DFT results

Crystal; Space group; System; Functional; Remark; Result
ZrTiWN3; P3m1; -; LAK; -; electronic DOS in a window of about ±0.2 eV centered on the Fermi energy 0.427 states/eV per atom
CoNiGeSi; Pmc21; -3% uniaxial strain along [001]; PBEsol; -; "electronic DOS in a window of about ±0.2 eV centered on the Fermi energy 0.306 states/eV per atom; E(ε) − E(0) 3.288 meV/atom; tension-positive uniaxial stress -3.209 GPa"
Hf2SSeTe2; P3m1; -; revPBE; -; electronic DOS in a window of about ±0.2 eV centered on the Fermi energy 0.184 states/eV per atom
MgCdMn2O4; Pm; -; PBEsol; -; "electronic DOS in a window of about ±0.2 eV centered on the Fermi energy 0.121 states/eV per atom; spin polarization near EF 71.60 %; maximum spin magnetic moment on a single atom 4.337 μ_B"
HfZrN2; P4/nmm; -; SCAN; -; electronic DOS in a window of about ±0.2 eV centered on the Fermi energy 0.300 states/eV per atom
Ga2NP; P3m1; uniaxial strain ∥ [0001]: +1.2%; WC; -; electronic DOS in a window of about ±0.2 eV centered on the Fermi energy 0.090 states/eV per atom
TaNbP2; P3m1; -; TPSS; doubtful; electronic DOS in a window of about ±0.2 eV centered on the Fermi energy 0.421 states/eV per atom
Ta2Rh; I4/mcm; -; PBEsol; -; electronic DOS in a window of about ±0.2 eV centered on the Fermi energy 0.699 states/eV per atom
L12 LuGa3; -; uniaxial strain ∥ [111]: +1.5%; optB88-vdW; -; "electronic DOS in a window of about ±0.2 eV centered on the Fermi energy 0.371 states/eV per atom; ⟨vF⟩ 8.043 10⁵ m/s; E(ε) − E(0) 1.544 meV/atom; tension-positive uniaxial stress 1.611 GPa"
ZrTiSi2; Pmn2_1; (001) in-plane biaxial strain of +1%, no out-of-plane cell relaxation; PBE; -; "electronic DOS in a window of about ±0.2 eV centered on the Fermi energy 0.305 states/eV per atom; E(ε) − E(0) 3.245 meV/atom; half-trace of the in-plane stress tensor (compression negative) 3.291 GPa"
LiPt2Ge; Fm-3m; -; r²SCAN; -; "electronic DOS in a window of about ±0.2 eV centered on the Fermi energy 0.494 states/eV per atom; ⟨vF⟩ 6.483 10⁵ m/s"
Ti3Ir3Ge2Si; P3; -; PBEsol; -; electronic DOS in a window of about ±0.2 eV centered on the Fermi energy 0.644 states/eV per atom